Calculated properties

CdSiNSb in P3m1, No. 156, (11-20) face, 5.9 Å film by GGA-PBEsol => ionization potential (IP) 4.92 eV
CoPt, (001) film, about 9 Å thick ({311} on the underlying cubic axes), with Ir for the outermost Pt by GGA-PBEsol => magnetization M 1.16 μB per atom